DFT results

[HISS] oxygen interstitial close to the amorphous HfO2/amorphous InGaZn4O7 interface, in a-InGaZn4O7, 0.1 Å from interface 2, bonded to 2 O when q = +2 and to 1 Ga + 1 Hf + 1 Zn when q = -2 (remark: one site in one model; the glass itself may hold the carrier; the same calculation in HSE06 missed its lab check): +2/+1 trap level above the valence band edge of amorphous InGaZn4O7 = 0.83 eV
[DFT-HSE06] N_O near the a-Al2O3/a-InGaZn4O7 interface, 2.2 Å from interface 1 in a-InGaZn4O7, coordinated by 4 Zn (remark: one site in one model; a metastable level; the glass itself may hold the carrier; this method missed its lab check): +1/0 trap level above the valence band edge of amorphous InGaZn4O7 = 0.69 eV, energy from the +1/0 transition level up to the amorphous InGaZn4O7 CBM = 1.79 eV, +1/0 trap level above the valence band edge of amorphous Al2O3 = 0.48 eV, energy from the +1/0 transition level up to the amorphous Al2O3 CBM = 4.96 eV